{"compound": "Rb2HfBr4I2", "space_group": "C2/m, No. 12", "method": "DFT-r2SCAN", "remark": "without LO-TO splitting", "highest-frequency Γ mode without LO–TO splitting [1/cm]": 196}
{"compound": "NbV2Al", "space_group": "I4/mmm", "method": "TM", "D(E) averaged from about 0.4 eV below to about 0.4 eV above E_F [states/eV per atom]": 0.847, "mixing enthalpy with respect to P4/mmm V3Al and P4/mmm Nb3Al [meV per atom]": 51.28}
{"compound": "barium palladium gallium silicide BaPdGaSi2", "space_group": "I4mm, No. 107", "method": "DFT-r2SCAN", "D(E) averaged from about 0.2 eV below to about 0.2 eV above E_F [states/eV per atom]": 0.315, "free-carrier plasma energy averaged over all directions [eV]": 4.270, "intraband plasma energy for polarisation parallel to the basal plane [eV]": 4.231, "ω_p ∥ c [eV]": 4.348, "orientation-averaged ρλ product [10⁻¹⁶ Ω m²]": 20.08, "ab-plane ρ × λ [10⁻¹⁶ Ω m²]": 20.68}
{"compound": "intermetallic SrCdSn", "space_group": "P6_3mc, No. 186", "method": "DFT-PBEsol", "D(E) averaged from about 0.2 eV below to about 0.2 eV above E_F [states/eV per atom]": 0.106, "G_VRH [GPa]": 31.27, "polycrystalline Young's modulus (Hill) [GPa]": 75.52, "single-crystal elastic constant C11 [GPa]": 92.43, "single-crystal elastic constant C12 [GPa]": 34.56, "single-crystal elastic constant C13 [GPa]": 23.28}